DFT results

With PBEsol, we obtain for ordered In0.6Al0.4P in C2 a mean electron effective mass of 0.12 m_e.